Simulation summary

## Co3Pd, (0001) surface slab, thickness ~8 Å, Cu replacing the outermost Pd atoms
LDA results
net spin moment: 1.32 μB/atom

## orthorhombic Mn2B (010) [Fddd, No. 70], 3.5 Å thick layer
r2SCAN+rVV10 results
net spin moment: 1.98 μB/atom

## trigonal Co2Ag3Cu (11-20) [P3m1, No. 156], 5.4 Å thick layer
HSE06 results
net spin moment: 0.68 μB/atom

## hexagonal U3FePt2Ga3 [P-6, No. 174]
SOGGA results
remark: doubtful
net spin moment: 0.46 μB/atom